First-principles data

According to r2SCAN and HSE06, ZnRuSbO<sub>6</sub> in P4<sub>2</sub>nm has a strongest IR peak position of 421 cm^-1, a maximum IR mode intensity of 3602 km/mol, a total IR intensity of 12344 km/mol and a wavenumber of the highest-lying longitudinal polar phonon of 792 cm^-1.

At the r2SCAN+U and HSE06 level, MnV5O12 in C2 shows an elastic tensor component C<sub>46</sub> of -5.0 GPa.